Simulation summary

formula & space group & theory & result \\
\hline
monoclinic Ba₈IrAgAu₂ & P2/m & r2SCAN & mean Bader charge (Ba) 0.91 e; mean Bader charge (Ir) -2.23 e; mean Bader charge (Ag) -1.57 e; mean Bader charge (Au) -1.75 e \\
monoclinic Co₂MnTe₆ & C2/m & r²SCAN+rVV10 & mean Bader charge (Co) 0.13 e; mean Bader charge (Mn) 0.78 e; mean Bader charge (Te) -0.17 e \\
SrMg6Cu2 & P4/mmm & r2SCAN & mean Bader charge (Sr) 1.34 e; mean Bader charge (Mg) 0.50 e; mean Bader charge (Cu) -2.17 e \\
monoclinic Sb₃O(PO₄)₃ & P2₁/m & r2SCAN & mean Bader charge (Sb) 2.48 e; mean Bader charge (P) 3.88 e; mean Bader charge (O) -1.47 e \\
tetragonal Na₂TlPSe₄ & P4̄2₁c & r²SCAN+rVV10 & mean Bader charge (Na) 0.86 e; mean Bader charge (Tl) 0.53 e; mean Bader charge (P) 0.53 e; mean Bader charge (Se) -0.69 e \\
Li3BaSb2 & C2/m & r²SCAN+rVV10 & mean Bader charge (Li) 0.86 e; mean Bader charge (Ba) 1.29 e; mean Bader charge (Sb) -1.93 e \\
Y4Au2Zn & R-3m & r2SCAN & mean Bader charge (Y) 1.58 e; mean Bader charge (Au) -2.59 e; mean Bader charge (Zn) -1.12 e \\
rhombohedral K₃B₆O₁₀Cl (KBOC) & R3m & r2SCAN & mean Bader charge (K) 0.87 e; mean Bader charge (B) 2.44 e; mean Bader charge (O) -1.64 e; mean Bader charge (Cl) -0.85 e \\
Fe2GaO4 & C2/c & r²SCAN+U & mean Bader charge (Fe) 1.71 e; mean Bader charge (Ga) 1.93 e; mean Bader charge (O) -1.34 e \\
monoclinic Ce₄N₂Te₂S & C2/m & r2SCAN & mean Bader charge (Ce) 1.78 e; mean Bader charge (N) -1.63 e; mean Bader charge (Te) -1.25 e; mean Bader charge (S) -1.37 e \\
CaMg3Pd2 & P6/mmm & r2SCAN & mean Bader charge (Ca) 1.36 e; mean Bader charge (Mg) 1.32 e; mean Bader charge (Pd) -2.66 e \\
monoclinic KCoTiS₃ & P2₁/m & r2SCAN & mean Bader charge (K) 0.83 e; mean Bader charge (Co) 0.60 e; mean Bader charge (Ti) 1.81 e; mean Bader charge (S) -1.08 e \\
C6H4BrNO2Pb & C2/c & r²SCAN+rVV10 & mean Bader charge (N) -1.34 e; mean Bader charge (H) 0.12 e; mean Bader charge (Pb) 1.33 e; mean Bader charge (C) 0.45 e; mean Bader charge (O) -1.27 e; mean Bader charge (Br) -0.63 e \\
rhombohedral Y₄CuAg₂Zn & R3̄m & r2SCAN & mean Bader charge (Y) 1.55 e; mean Bader charge (Cu) -1.52 e; mean Bader charge (Ag) -1.67 e; mean Bader charge (Zn) -1.33 e \\
cubic Mg₃Ni₂Ga & Fd3̄m & r2SCAN & mean Bader charge (Mg) 1.43 e; mean Bader charge (Ni) -1.94 e; mean Bader charge (Ga) -0.43 e \\
tetragonal Sc₄AgAl₃ & I4/mmm & r2SCAN & mean Bader charge (Sc) 1.38 e; mean Bader charge (Ag) -1.43 e; mean Bader charge (Al) -1.36 e \\
Na2UBr6 & P-3m1 & r²SCAN+U & mean Bader charge (Na) 0.88 e; mean Bader charge (U) 2.28 e; mean Bader charge (Br) -0.67 e \\
monoclinic Ca₃Al₂N₄ & P2₁/c & r2SCAN & mean Bader charge (Ca) 1.44 e; mean Bader charge (Al) 2.45 e; mean Bader charge (N) -2.30 e \\
MgAlCrO₄ spinel & Imma & r²SCAN+U & mean Bader charge (Mg) 1.75 e; mean Bader charge (Al) 2.58 e; mean Bader charge (Cr) 1.85 e; mean Bader charge (O) -1.54 e \\
tetragonal TaCo₂Pd & P4/mmm & r2SCAN & mean Bader charge (Ta) 1.37 e; mean Bader charge (Co) -0.27 e; mean Bader charge (Pd) -0.82 e \\
monoclinic La₈MgHf₄O₂₀ & Pm & r2SCAN & mean Bader charge (La) 2.14 e; mean Bader charge (Mg) 0.88 e; mean Bader charge (Hf) 2.51 e; mean Bader charge (O) -1.40 e \\
tetragonal Cs₃HgH₅ & I4/mcm & r2SCAN & mean Bader charge (Cs) 0.79 e; mean Bader charge (Hg) 0.07 e; mean Bader charge (H) -0.48 e \\
MoCr3N & Pm-3m & r2SCAN & mean Bader charge (Mo) -0.19 e; mean Bader charge (Cr) 0.63 e; mean Bader charge (N) -1.69 e \\
tetragonal NiCu₂Al₄ & I4/mmm & r2SCAN & mean Bader charge (Ni) -2.21 e; mean Bader charge (Cu) -1.91 e; mean Bader charge (Al) 1.51 e \\
tetragonal YMg₃₀CrO₃₂ & P4/mmm & r²SCAN+U & mean Bader charge (Y) 2.12 e; mean Bader charge (Mg) 1.74 e; mean Bader charge (Cr) 0.89 e; mean Bader charge (O) -1.73 e \\
EuAg2Si2 & I4/mmm & r2SCAN & mean Bader charge (Eu) 1.39 e; mean Bader charge (Ag) -0.33 e; mean Bader charge (Si) -0.36 e \\
tetragonal Ba₈Sb₅Br & I4̄ & r²SCAN+rVV10 & mean Bader charge (Ba) 1.27 e; mean Bader charge (Sb) -1.86 e; mean Bader charge (Br) -0.89 e \\
tetragonal Hf₃Co₂Ru & P4/mmm & r2SCAN & mean Bader charge (Hf) 1.44 e; mean Bader charge (Co) -1.33 e; mean Bader charge (Ru) -1.67 e \\
monoclinic Mg₁₆IrAl₁₂ & Cm & r2SCAN & mean Bader charge (Mg) 1.42 e; mean Bader charge (Ir) -4.60 e; mean Bader charge (Al) -1.51 e \\
orthorhombic HTeO₃ & Pna2₁ & r²SCAN+rVV10 & mean Bader charge (H) 0.65 e; mean Bader charge (Te) 3.00 e; mean Bader charge (O) -1.22 e \\
monoclinic Na₃SiTe₃ & P2₁/c & r²SCAN+rVV10 & mean Bader charge (Na) 0.85 e; mean Bader charge (Si) 0.76 e; mean Bader charge (Te) -1.10 e \\
rhombohedral Sc₂SnS & R3m & r2SCAN & mean Bader charge (Sc) 1.47 e; mean Bader charge (Sn) -1.22 e; mean Bader charge (S) -1.72 e \\